The band of the Si-O stretch of OH bonded to Si (mixed with the motion of the slab's own bonds; the 2nd highest in wavenumber of 3 such; 3 modes per cell) at the reacting site after the step O-H* + O-Ru(C5H5)* → (O)2Ru* + CpH (earlier: RuCp2 binds at O-H and loses Cp as CpH) on amorphous SiO2 slab bearing 4.1 OH per square nanometer of surface (cell area 1.5 nm²) was studied in r2SCAN+rVV10 (remark: such values missed their lab check in r2SCAN+rVV10; one small patch, and a learned potential made the glass; the product may have lower forms), where its intensity-weighted mean harmonic frequency equals 963 cm-1 and its harmonic wavenumber ν̃ of the deuterated analogue (D instead of H) equals 943 cm-1.